Within r2SCAN, μ-Nb$_{7}$Co$_{6}$ is found to have a magnetic moment of 0.00 μB per atom.

Sc11Ru4 [Fm-3m] was studied in r2SCAN, where its magnetic moment equals 0.00 μB per atom.

Within r2SCAN, ZrMo$_{2}$O$_{8}$ [No. 164] is found to have a magnetic moment of 0.00 μB per atom.

Within r2SCAN, AuGa [No. 62] is found to have a magnetic moment of 0.00 μB per atom.